- crystalline W3Al on amorphous ZrO2 with 4.5 O/nm² between them: DFT (r2SCAN) (remark: a learned potential made the glass; this method failed its lab check) EWF 3.985 eV
- Co3V on amorphous HfO2: DFT (r2SCAN) (remark: a learned potential made the glass; this method failed a lab check: effective work function on HfO₂) EWF 4.070 eV
- crystalline Zr3Nb on amorphous ZrO2, with 7 interfacial O atoms per nm²: DFT (r2SCAN) (remark: a learned potential made the glass; this method failed its lab check) EWF 3.501 eV
- crystalline HfNbN2 on amorphous HfSiO4 with 4.5 O/nm² between them: DFT (r2SCAN) (remark: a learned potential made the glass; this method failed its lab check) EWF 4.678 eV
- Cu3Sb on amorphous Al2O3: DFT (r2SCAN) (remark: a learned potential made the glass; this method failed a lab check: effective work function on HfO₂) EWF 4.397 eV
- Os3Al on amorphous HfO2: DFT (r2SCAN) (remark: a learned potential made the glass; this method failed a lab check: effective work function on HfO₂) EWF 4.041 eV
- largely disordered Lu3Ta on amorphous HfO2, with 2 interfacial O atoms per nm²: DFT (r2SCAN) (remark: a learned potential made the glass; this method failed its lab check) EWF 3.505 eV
- crystalline Pt on amorphous Al2O3: DFT (r2SCAN) (remark: a learned potential made the glass; this method failed its lab check) EWF 5.896 eV
- largely disordered Ca3Mo on amorphous ZrO2: DFT (r2SCAN) (remark: a learned potential made the glass; this method failed its lab check) EWF 3.321 eV
- crystalline NbV on amorphous Al2O3, with 4.5 interfacial O atoms per nm²: DFT (r2SCAN) (remark: a learned potential made the glass; this method failed its lab check) EWF 4.231 eV
- Y on amorphous SiO2: DFT (r2SCAN) (remark: a learned potential made the glass) EWF 3.224 eV, work function of the metal surface exposed by separating the interface 2.920 eV
- AlBa on amorphous Al2O3: DFT (r2SCAN) (remark: a learned potential made the glass; this method failed a lab check: effective work function on HfO₂) EWF 3.269 eV
- Mo3Tc on amorphous HfO2: DFT (r2SCAN) (remark: a learned potential made the glass; this method failed a lab check: effective work function on HfO₂) EWF 3.889 eV
- largely disordered TlW on amorphous ZrO2, with 7 interfacial O atoms per nm²: DFT (r2SCAN) (remark: a learned potential made the glass; this method failed its lab check) EWF 4.208 eV
- largely disordered Pt3Lu on amorphous HfO2, with 4.5 interfacial O atoms per nm²: DFT (r2SCAN) (remark: a learned potential made the glass; this method failed its lab check) EWF 5.098 eV
- largely disordered LaSr on amorphous Al2O3, with 7 interfacial O atoms per nm²: DFT (r2SCAN) (remark: a learned potential made the glass; this method failed its lab check) EWF 2.979 eV
- crystalline HfZrN2 on amorphous ZrO2 with 7 O/nm² between them: DFT (r2SCAN) (remark: a learned potential made the glass; this method failed its lab check) EWF 3.935 eV
- crystalline Tc on amorphous ZrO2, with 7 interfacial O atoms per nm²: DFT (r2SCAN) (remark: a learned potential made the glass; this method failed its lab check) EWF 4.984 eV
- crystalline HfVN2 on amorphous Al2O3: DFT (r2SCAN) (remark: a learned potential made the glass; this method failed its lab check) EWF 3.054 eV
- crystalline HfW on amorphous HfO2: DFT (r2SCAN) (remark: a learned potential made the glass; this method failed its lab check) EWF 3.624 eV
- crystalline Nb3Zr on amorphous HfO2, with 7 interfacial O atoms per nm²: DFT (r2SCAN) (remark: a learned potential made the glass; this method failed its lab check) EWF 3.441 eV
- crystalline TiWC2 on amorphous HfSiO4, with 2 interfacial O atoms per nm²: DFT (r2SCAN) (remark: a learned potential made the glass; this method failed its lab check) EWF 5.471 eV
- W3Ta on amorphous SiO2: DFT (r2SCAN) (remark: a learned potential made the glass) EWF 4.164 eV, work function of the metal surface exposed by separating the interface 4.116 eV
- Ta3Zn on amorphous ZrO2: DFT (r2SCAN) (remark: a learned potential made the glass; this method failed a lab check: effective work function on HfO₂) EWF 3.996 eV
- crystalline Ag3Ta on amorphous Al2O3, with 4.5 interfacial O atoms per nm²: DFT (r2SCAN) (remark: a learned potential made the glass; this method failed its lab check) EWF 4.847 eV
- ScTi on amorphous HfO2: DFT (r2SCAN) (remark: a learned potential made the glass; this method failed a lab check: effective work function on HfO₂) EWF 3.349 eV
- crystalline NbPd on amorphous HfO2: DFT (r2SCAN) (remark: a learned potential made the glass; this method failed its lab check) EWF 4.102 eV
- CdCo on amorphous ZrO2: DFT (r2SCAN) (remark: a learned potential made the glass; this method failed a lab check: effective work function on HfO₂) EWF 3.877 eV
- largely disordered HfRu on amorphous ZrO2, with 7 interfacial O atoms per nm²: DFT (r2SCAN) (remark: a learned potential made the glass; this method failed its lab check) EWF 3.817 eV
- Ir3Ta on amorphous SiO2: DFT (r2SCAN) (remark: a learned potential made the glass) EWF 4.742 eV, work function of the metal surface exposed by separating the interface 4.728 eV, W_sep (unrelaxed) 1.235 J/m²
- crystalline TlZr on amorphous Al2O3: DFT (r2SCAN) (remark: a learned potential made the glass; this method failed its lab check) EWF 3.576 eV
- Cu3Hf on amorphous HfO2: DFT (r2SCAN) (remark: a learned potential made the glass; this method failed a lab check: effective work function on HfO₂) EWF 3.750 eV